{"compound": "ordered Zr0.25Hf0.25Ti0.5O2", "space_group": "P-1", "method": "DFT-PBE", "ZrTi3O8–ZrHf3O8 mixing energy (C2/m endmembers as reference) [meV per atom]": 6.017}